DFT results

Nb3In in P6_3/mmc, hexagonal by r²SCAN → D_calc 8.639 g/cm3, ⟨dNN⟩ 2.895 Å, unit cell dimension a 6.008 Å, c 4.840 Å, average distance from the Nb site to its 12 nearest neighbors 2.983 Å
Al4PAsBiSb in Pm, monoclinic by r²SCAN → D_calc 4.357 g/cm3, ⟨dNN⟩ 2.494 Å, unit cell dimension a 7.234 Å, unit cell dimension b 4.181 Å, c 13.93 Å, conventional unit cell angle β 100.0 deg
LiNCO in R-3, rhombohedral by r2SCAN+D3(BJ) → D_calc 1.608 g/cm3, ⟨dNN⟩ 1.419 Å, unit cell dimension a 14.11 Å, c 5.280 Å, average distance from the Li site to its 2 nearest neighbors 2.099 Å
In2Al6N5As3 in P3m1, trigonal by r²SCAN → D_calc 4.553 g/cm3, ⟨dNN⟩ 2.087 Å, unit cell dimension a 3.310 Å, c 26.38 Å, average distance from the N site to its 4 nearest neighbors 1.992 Å
Mg4SSeTe2 in C2/m, monoclinic by r²SCAN → D_calc 4.274 g/cm3, ⟨dNN⟩ 2.758 Å, unit cell dimension a 13.26 Å, unit cell dimension b 3.990 Å, c 6.913 Å, conventional unit cell angle β 100.1 deg
NiPt6In in P4/mmm, tetragonal by PBEsol → D_calc 18.68 g/cm3, ⟨dNN⟩ 2.714 Å, unit cell dimension a 3.914 Å, c 7.800 Å, average distance from the Ni site to its 12 nearest neighbors 2.720 Å
Hf2WS2Se4 in Cm, monoclinic by rev-vdW-DF2 → D_calc 7.712 g/cm3, ⟨dNN⟩ 2.554 Å, unit cell dimension a 18.43 Å, unit cell dimension b 3.529 Å, c 6.096 Å, conventional unit cell angle β 90.59 deg
Ti3MoSi2 in Fmm2 by r²SCAN → D_calc 5.432 g/cm3, ⟨dNN⟩ 2.554 Å, unit cell dimension a 4.954 Å, unit cell dimension b 8.439 Å, c 8.649 Å, average distance from the Ti site to its 15 nearest neighbors 2.955 Å
ScPt6Bi in P4/mmm, tetragonal by r²SCAN → D_calc 17.65 g/cm3, ⟨dNN⟩ 2.803 Å, unit cell dimension a 5.749 Å, c 4.054 Å, average distance from the Pt site to its 12 nearest neighbors 2.873 Å
PuIr3B2 in P6/mmm, hexagonal by PBEsol → D_calc 17.69 g/cm3, ⟨dNN⟩ 2.293 Å, unit cell dimension a 5.618 Å, c 2.893 Å, average distance from the Ir site to its 4 nearest neighbors 2.173 Å
Ba2Cu2BiAs in Pmmn, orthorhombic by r²SCAN → D_calc 6.787 g/cm3, ⟨dNN⟩ 2.805 Å
MgHfPb2O6 in F-43m, cubic by HSE06 → D_calc 8.444 g/cm3, ⟨dNN⟩ 2.213 Å, unit cell dimension a 8.248 Å, average distance from the Mg site to its 12 nearest neighbors 2.916 Å
NiPt2 in Cmmm, orthorhombic by r²SCAN (remark: doubtful: two programs disagree under PBEsol) → D_calc 17.78 g/cm3, unit cell dimension a 3.851 Å, average distance from the Pt site to its 12 nearest neighbors 2.709 Å
Ti3HfNb2GeSi2 in Amm2, orthorhombic by r²SCAN → D_calc 7.153 g/cm3, ⟨dNN⟩ 2.607 Å, unit cell dimension a 3.598 Å, unit cell dimension b 11.94 Å, c 6.883 Å, average distance from the Hf site to its 11 nearest neighbors 2.911 Å
MgCd3TeSe3 in R3m, rhombohedral by HSE06 → D_calc 5.045 g/cm3, ⟨dNN⟩ 2.644 Å, unit cell dimension a 8.770 Å, c 10.76 Å, average distance from the Mg site to its 4 nearest neighbors 2.635 Å
SnP4S7 in P-3m1 by r2SCAN+rVV10 → D_calc 3.514 g/cm3, ⟨dNN⟩ 2.446 Å, unit cell dimension a 3.364 Å, c 22.51 Å, average distance from the P site to its 6 nearest neighbors 2.408 Å